Computed values

formula, case, functional, remark, ¹⁷O quadrupolar coupling constant C_Q [MHz]
non-crystalline InGaZnO4, "O atom (bonded to 2 In and 1 Ga; 3.31 Å from the defect) at an O vacancy holding one H (charge +1; as H on metal; the missing O was bonded to 2 Ga and 1 Zn; nearest metals Ga at 1.8 Å, Zn at 2.0 Å, Ga at 2.8 Å, In at 2.9 Å and In at 3.4 Å)", HSE06 on r2SCAN geometries, such values missed their lab check; a learned potential made the glass; includes a lasting rearrangement of the glass, 6.34